Formula	Space group	Case	Functional	Result
B3N2P	#42	external pressure of 1 GPa	PBE0	calculated minimum direct band gap 2.129 eV; median ħω of optical transitions 7.187 eV
PdAgCu3	C2/c	-	PBEsol	electronic DOS in a window of about ±0.2 eV centered on the Fermi energy 0.308 states/eV per atom
PtNiF2	#166	+3.6% (0001) biaxial strain, out-of-plane dimension fixed	PBEsol+DMFT	largest lasting magnetic moment of any d shell in the paramagnetic regime 1.929 μ_B; highest instantaneous on-site magnetic moment of the d electrons 1.947 μ_B
AuPTe	Cm	+1.2% uniaxial strain along [010]	HSE06	calculated energy band gap 0.00 eV
Nb4PbGaC2	#187	-	LDA	electronic DOS in a window of about ±0.2 eV centered on the Fermi energy 0.456 states/eV per atom
CsNa2SbSe4	#121	-	PBEsol	hole conductivity effective mass (directional harmonic mean) 1.834 m_0; shear modulus (VRH average) 7.37 GPa; VRH Young's modulus 19.50 GPa; c11 37.97 GPa; c12 18.48 GPa
ScAgHfS4	Imma	on the lattice of ScAgHfSe4	HSE06	calculated minimum direct band gap 1.969 eV
Hf3FeCo2	#123	-	PBEsol	mean atomic volume 14.9 Å³/atom
ZnGeAs2	P-4m2	-	PBEsol	compression modulus 68 GPa
Au7Ag	Fm-3m	-	r²SCAN+rVV10	E_form -0.03 eV per atom
Cu3Ag3Sn2Bi2	Pm	-	PBEsol	mean atomic volume 19.5 Å³/atom
NbMo2SiC4	#156	P3m1-type order, 10% pairs of dissimilar atoms	PET-OMat-S (machine-learned potential)	mean atomic volume 12.6 Å³/atom